Calculated properties

1. GdYAl2O6 [R32]: r2SCAN+rVV10 (remark: doubtful: it includes the strain energy of another functional's geometry) energy of mixing from YAlO3 and GdAlO3 in the R-3c structure 1.018 meV/atom